HgMg2SeTe2 (I-4m2, tetragonal), +3.6% (001) biaxial strain by PET-MAD-S 1.6 (machine-learned potential) → lowest optical phonon frequency at Γ (imaginary shown as negative) 36.64 cm-1
NbSe2, sheet, biaxially strained in plane by -1.5% by MACE-MPA-0 (machine-learned potential) → lowest optical phonon frequency at Γ (imaginary shown as negative) 118.0 cm-1
Co3PtSi4 (R3, rhombohedral) by GFN1-xTB (tight binding) → lowest optical phonon frequency at Γ (imaginary shown as negative) 92.85 cm-1
BaCaO6Sn2 (Amm2, orthorhombic) by rigid-ion Morse (force field) → lowest optical phonon frequency at Γ (imaginary shown as negative) 52.62 cm-1